First-principles data

Compound  Symmetry  Case  Theory  Remark  Result  experiment
L10 iron palladium  -  (110) surface plane, 3.8 Å thick  DFT-PBEsol  -  surface energy 2.1 J/m2  -
CdAg₃  P6₃/mmc  (0001) surface plane, 7.1 Å thick  DFT-PBEsol  -  mean distance to the nearest neighbour 2.896 Å; distance between the film's outermost nuclei 5.054 Å; shortest distance between two atoms 2.892 Å  -
CoNi6  C2/m  -  MEAM (force field)  -  lowest optical phonon at the zone centre (negative if imaginary) 149.7 cm⁻¹  -
PdNa₂C₂  P3̄m1  neutral carbon vacancy defect, 30 atoms per supercell, pure elements as reference  DFT-PBE  doubtful: it includes the strain energy of another functional's geometry  formation energy 3.2 eV  -
fluorite-type CoSi2  Fm-3m  (111) surface, 6.1 Å film  DFT (LDA)  -  mean distance to the nearest neighbour 2.264 Å; distance between the film's outermost nuclei 4.396 Å; shortest distance between two atoms 2.258 Å  -
Ga₅As₃Sb₂  Cm  neutral gallium antisite on the antimony site (site 2 of 2), simulation box of 30 atoms  DFT-r2SCAN  -  mean outward shift of the defect site's first shell of neighbours -0.159 Å; largest shift of a host atom 0.181 Å  -
VWO₄  Cmmm  (100) surface plane, 13.3 Å thick  DFT-PBE  -  work function 4.7 eV  -
B1 magnesium selenide  -  (001) surface plane, 5.4 Å thick  DFT-PBE  doubtful: it includes the strain energy of another functional's geometry  surface energy 0.3 J/m2  -
BiI  P-1  Te substituting for I (site 4 of 4), 1 in 16  r2SCAN+D3(BJ)  -  net spin moment of the cell 0.995 μB; largest spin moment on one atom 0.338 μB  -
NbSi₇C₈  P3m1  gallium substitutional on silicon (site 6 of 7), with 14.3% gallium  DFT-PBEsol  -  density of states within about 0.4 eV of the Fermi level 0.157 states/eV per atom  -
wurtzite aluminum antimonide  -  (112̄0) surface plane, 6.5 Å thick  HSE06@PBE  -  calculated band gap 1.2 eV  bulk AlSb (phase not stated): band gap 1.6 eV (indirect, approximate absorption edge, optical absorption)
LuSc2TaO7  C2221  -  MACE-MPA-0 (machine-learned potential)  -  volume 12 Å³/atom  -
tantala  Cmmm  titanium substitutional on tantalum, site fraction 1/8  DFT-PBE  doubtful: the moment doesn't fit the electron count, so bands are partly filled on this k-mesh  calculated widest gap near the Fermi level 2.121 eV; calculated gap between filled and empty levels 0.000 eV  undoped Ta2O5 (phase not stated): band gap 4.0 eV (approximate)
GaInS₃  R3c  -  DFT-PBEsol  doubtful  mean distance to the nearest neighbour 2.433 Å  -
GeSi₅N₈  Pm  oxygen substitutional on nitrogen (site 7 of 8), site fraction 1/16  SevenNet-0 (machine-learned potential)  -  substitution energy -1.1 eV  -
Zn₃Mg₃Te₂Se₄  Cm  -  PET-OMat-S+D3(BJ) (machine-learned potential)  -  shear modulus (Hill average) 17.53 GPa; Young's modulus (Hill average) 47.06 GPa; highest zone-centre vibration of the computed cell 313.5 cm⁻¹; energy of mixing from MgZnTe2 and MgZnSe2 in the P3m1 structure 5.880 meV/atom; Poisson's ratio (Hill average) 0.342; longitudinal speed of sound in a polycrystal 4.060 km/s  -
fcc elemental silver  -  -  DFT-PBE  -  lattice constant a 4.148 Å; density 10.04 g/cm³; mean distance to the nearest neighbour 2.933 Å; shortest distance between two atoms 2.933 Å  a = 4.09 Å (fcc), density 10.5 g/cm³ (bulk)
β-yttrium pyrosilicate  -  -  DFT-PBE  -  formation energy -3.2 eV/atom  -
antimony(III) telluride  R3̄m  sheet, 2-layer  PBE+D3  -  mean electron effective mass 0.09 m_e  -
SnCuO₂  P4mm  -  DFT (LDA)  -  density of states within about 0.2 eV of the Fermi level 0.375 states/eV per atom; mean Fermi velocity 3.770 10⁵ m/s  -
hcp lithium metal  P6₃/mmc  (0001) surface plane, 10.2 Å thick  rSCAN  -  work function 3.4 eV  Li (phase not stated): work function 2.9 eV (polycrystal, not well substantiated, field emission)
sodium hydroxide  Pbcm  neutral oxygen vacancy defect, 24 atoms per supercell, pure elements as reference  optB88-vdW  doubtful: it includes the strain energy of another functional's geometry  formation energy 4.0 eV  -
ZrTiN2  R-3m  -  PET-OMat-S (machine-learned potential)  -  volume 11 Å³/atom  -
Ta3Nb4W  Pmmm  -  DFT-PBEsol  -  volume 17 Å³/atom  -